Task: estimate the TASK result for near-interfacial F_i defect in an a-HfO$_{2}$/a-InGaZn$_{4}$O$_{7}$ stack (host a-InGaZn$_{4}$O$_{7}$, depth from interface 2: 0.4 Å, bonded neighbors: 2 Hf at q = +1, 1 Hf at q = -1) (remark: one site in one model; shallow levels aren't counted; includes a wider rearrangement of the stack; the defect moves or rebonds away from this site; its depth differs with its charge).
Answer: stable charge state at the VBM of amorphous InGaZn$_{4}$O$_{7}$ 1 e and stable charge state at the CBM of amorphous InGaZn$_{4}$O$_{7}$ -1 e

Task: estimate the HSE06 hybrid DFT result for near-interfacial Cu_i defect in an a-Al$_{2}$O$_{3}$/a-InGaZn$_{4}$O$_{7}$ stack (host a-Al$_{2}$O$_{3}$, depth from interface 1: 1.8 Å, bonded neighbors: 4 O at q = +3, 4 O at q = +1) (remark: one site in one model; shallow levels aren't counted).
Answer: stable charge state at the VBM of amorphous InGaZn$_{4}$O$_{7}$ 3 e and stable charge state at the CBM of amorphous InGaZn$_{4}$O$_{7}$ 1 e